Calculated properties

compound & symmetry & method & average bond length from Au to its 2 closest atoms [Å] \\
\hline
Ag1 Al4 Au3 O8 & Imm2 & r2SCAN & 2.106 \\